Calculated properties

When Ba$_2$Pd$_3$O$_5$ (Cmmm, No. 65) is calculated with PET-OMat-S (machine-learned potential), the lowest zone-center optical phonon frequency (negative if imaginary) is -138.9 cm⁻¹.